gaseous GaMe3, name: trimethylgallium (TMGa)
functional: CCSD(T)//ωB97X-D3(BJ)
vertical ionization energy: 9.67 eV

gaseous SiH3(NC4H8), name: (pyrrolidino)silane
functional: CCSD(T)//ωB97X-D3(BJ)
remark: not checked against measurements
vertical ionization energy: 8.50 eV
adiabatic IP: 7.85 eV

gaseous AlMe(OSiMe3), name: methyl(trimethylsiloxo)aluminium
functional: B2GP-PLYP-D3(BJ)//ωB97X-D3(BJ)
remark: not checked against measurements
vertical ionization energy: 7.15 eV
adiabatic IE with rearrangement upon ionization: 6.21 eV
vertical electron affinity: 0.74 eV
EA_adiab: 1.07 eV
vertical detachment energy of the anion: 1.42 eV

gaseous SiH2(OEt)2, name: diethoxysilane
functional: PBE0-D3(BJ)//ωB97X-D3(BJ)
remark: not checked against measurements
vertical ionization energy: 9.96 eV
adiabatic IP: 9.41 eV

gaseous BOCl, name: chlorooxoboron
functional: CCSD(T)//ωB97X-D3(BJ)
remark: not checked against measurements
vertical ionization energy: 12.86 eV
adiabatic IP: 12.50 eV
EA_adiab: 0.14 eV
vertical detachment energy of the anion: 1.71 eV

gaseous Fe(CO)3(NCMe), name: (acetonitrile)tricarbonyliron
functional: B2GP-PLYP-D3(BJ)//ωB97X-D3(BJ)
remark: not checked against measurements; spin-contaminated
vertical ionization energy: 6.63 eV
EA_adiab: 0.63 eV
vertical detachment energy of the anion: 0.74 eV

gaseous CrF4, name: chromium tetrafluoride
functional: r2SCAN-D4//ωB97X-D3(BJ)
remark: not checked against measurements
vertical ionization energy: 11.61 eV
adiabatic IP: 11.38 eV
vertical electron affinity: 1.47 eV
EA_adiab: 2.76 eV
vertical detachment energy of the anion: 3.78 eV

gaseous LaCl2I, name: dichloroiodolanthanum
functional: CCSD(T)//ωB97X-D3(BJ)
vertical ionization energy: 9.69 eV

gaseous NHBr, name: bromohydridonitrogen
functional: B2GP-PLYP-D3(BJ)//ωB97X-D3(BJ)
remark: not checked against measurements
vertical ionization energy: 10.29 eV
vertical electron affinity: 1.22 eV
adiabatic electron affinity for forming the anion as weakly bound fragments: 1.65 eV
VDE (fragmented anion, loosely held together): 3.77 eV

gaseous GaBr3(thf), name: tribromo(tetrahydrofuran)gallium
functional: r2SCAN-D4//ωB97X-D3(BJ)
remark: not checked against measurements
vertical ionization energy: 9.28 eV
adiabatic IP: 9.07 eV
adiabatic electron affinity for forming the anion as weakly bound fragments: 1.27 eV
VDE (fragmented anion, loosely held together): 3.39 eV

gaseous SnO, name: tin monoxide
functional: ωB97M-V//ωB97X-D3(BJ)
remark: not checked against measurements; unsure, as CCSD(T) disagrees
vertical ionization energy: 9.83 eV
adiabatic IP: 9.44 eV

gaseous PtS, name: platinum monosulfide
functional: r2SCAN-D4//ωB97X-D3(BJ)
remark: not checked against measurements
vertical ionization energy: 9.45 eV
adiabatic IP: 9.45 eV

gaseous GeHMeCl, name: chlorohydrido(methyl)germanium
functional: ωB97M-V//ωB97X-D3(BJ)
remark: not checked against measurements
vertical ionization energy: 8.41 eV
adiabatic IP: 7.37 eV
vertical electron affinity: 1.31 eV
EA_adiab: 2.15 eV
vertical detachment energy of the anion: 2.73 eV

gaseous SnMe3Cl, name: chlorotrimethyltin
functional: CCSD(T)//ωB97X-D3(BJ)
remark: not checked against measurements
vertical ionization energy: 10.05 eV
adiabatic IP: 9.22 eV
EA_adiab: 0.12 eV
vertical detachment energy of the anion: 1.88 eV

gaseous SbMe2, name: dimethylantimony
functional: ωB97M-V//ωB97X-D3(BJ)
remark: not checked against measurements
vertical ionization energy: 7.54 eV
adiabatic IP: 7.47 eV
vertical electron affinity: 0.75 eV
EA_adiab: 0.84 eV
vertical detachment energy of the anion: 0.84 eV

gaseous WF2, name: tungsten difluoride
functional: B2GP-PLYP-D3(BJ)//ωB97X-D3(BJ)
remark: not checked against measurements; a ground state's spin is unsure
vertical ionization energy: 8.66 eV
adiabatic IP: 8.57 eV
EA_adiab: 0.96 eV
vertical detachment energy of the anion: 1.38 eV